Simulation summary

Formula; System; Method; Remark; Result
free-standing ZrO2 slab (parent phase: polar orthorhombic Pca21, orientation: (001), cation layers: 6); polar axis c, 1×2 cell, with 2 × (OH⁻ added on the positive face and H⁺ added on the negative face), doped with 1 Al for Zr and 1 F for O per 53 Å² cell, dopants in the outermost cation layer at the polarization's negative face; LDA on r2SCAN+rVV10 geometries; not checked against measurements; dopant solution energy per Al atom, referenced to α-Al2O3 and HF consumed and monoclinic ZrO2 and H2O released -1.372 eV per Al
free-standing HfO2 slab (parent phase: polar orthorhombic Pca21, orientation: (111), cation layers: 6); polar axis c, with 1 × (OH⁻ added on the positive face and H⁺ added on the negative face), doped with 1 Al for Hf and 1 interstitial H per 45 Å² cell, dopants in the middle layers; r2SCAN on r2SCAN+rVV10 geometries; not checked against measurements; solution energy (corundum and H2O consumed, monoclinic HfO2 formed) 1.035 eV per Al